Computed values

orthorhombic Nb₂WVS₈ (Cmmm, #65) by DFT-PBEsol => net magnetic moment μ 0.05 μB/atom
Ta3Ni (Pm-3n), on the lattice of Ta3Pd by DFT (r2SCAN) => net magnetic moment μ 0.00 μB/atom